a single Co adatom on Cu(100) with Co in a quarter of its top layer was studied in transition-state theory on PBEsol (remark: not checked against measurements; a lower route may have been missed; a lower site may have been missed; the added element's arrangement is assumed), where its hopping rate per path in the easiest direction at 25 °C equals 1.2e-10 s⁻¹, its hopping rate per path in the easiest direction at 100 °C equals 4.2e-06 s⁻¹, its hopping rate per path in the easiest direction at 250 °C equals 0.65 s⁻¹ and its hopping rate per path in the easiest direction at 400 °C equals 490 s⁻¹.
Within transition-state theory on PBEsol, an isolated Co adatom on Pt(111) covered with 0.25 ML of N (remark: not checked against measurements; the added element's arrangement is assumed; the prefactor is assumed, and may be tenfold off) is found to have a hopping rate per path in the easiest direction at 25 °C of 920000 s⁻¹, a hopping rate per path in the easiest direction at 100 °C of 2.7e+07 s⁻¹, a hopping rate per path in the easiest direction at 250 °C of 1.4e+09 s⁻¹ and a hopping rate per path in the easiest direction at 400 °C of 1.3e+10 s⁻¹.
Within transition-state theory on RPBE with r2SCAN+rVV10's prefactor, a Si adatom on Ag(110) (remark: the same calculation in r2SCAN+rVV10 missed its lab check on barriers) is found to have a hopping rate per path in the easiest direction at 25 °C of 1.4e+08 s⁻¹, a hopping rate per path in the easiest direction at 100 °C of 1.1e+09 s⁻¹, a hopping rate per path in the easiest direction at 250 °C of 1.1e+10 s⁻¹ and a hopping rate per path in the easiest direction at 400 °C of 4e+10 s⁻¹.
Within transition-state theory on HSE06//r2SCAN+rVV10 with r2SCAN+rVV10's prefactor, an isolated V adatom on the clean p(2×2) buckled-dimer Si(100) surface (remark: the same calculation in r2SCAN+rVV10 missed its lab check on barriers; the adatom is metastable, as it's lower once it enters or rearranges the surface; it lies within the top layers, so is no ordinary adatom; assumes that the spin changes freely along the path; functionals disagree on its spin) is found to have a hopping rate per path in the easiest direction at 25 °C of 21000 s⁻¹, a hopping rate per path in the easiest direction at 100 °C of 1.2e+06 s⁻¹, a hopping rate per path in the easiest direction at 250 °C of 1.3e+08 s⁻¹ and a hopping rate per path in the easiest direction at 400 °C of 1.8e+09 s⁻¹.
Within transition-state theory on r2SCAN+rVV10, one Ag adatom on strained Ir(111) (εxx = εyy = +3%) (remark: not checked against measurements; the program warned about an electronic state; only a scale, as the barrier is under 3 kT) is found to have a hopping rate per path in the easiest direction at 250 °C of 9e+10 s⁻¹ and a hopping rate per path in the easiest direction at 400 °C of 1.7e+11 s⁻¹.
Within transition-state theory on PBEsol with r2SCAN+rVV10's prefactor, a single Pd adatom on two layers of pseudomorphic Pd on Mo(110) (remark: not checked against measurements; the adatom is partly embedded, or the surface buckles under it; probably depends on the cell's size; the added element's arrangement is assumed) is found to have a hopping rate per path in the easiest direction at 25 °C of 3700 s⁻¹, a hopping rate per path in the easiest direction at 100 °C of 220000 s⁻¹, a hopping rate per path in the easiest direction at 250 °C of 2.4e+07 s⁻¹ and a hopping rate per path in the easiest direction at 400 °C of 3.3e+08 s⁻¹.
a single Au adatom on Rh(111) under 1.5% of biaxial tension was studied in transition-state theory on RPBE with PBEsol's prefactor (remark: not checked against measurements), where its hopping rate per path in the easiest direction at 25 °C equals 1.5e+10 s⁻¹ and its hopping rate per path in the easiest direction at 100 °C equals 3.6e+10 s⁻¹.